Computed values

Sn2PtS6 (C2/m)
functional: r2SCAN+D3(BJ)
electron band mass: 0.47 m0

KGaSe2 (C2/c)
functional: HISS
electron band mass: 0.26 m0

InGeTe3 (P-31m), 2D form, number of layers: 4
functional: SG4
electron band mass: 0.07 m0

CsRhSeS (R3m)
functional: HSE06 hybrid DFT
remark: doubtful
electron band mass: 0.35 m0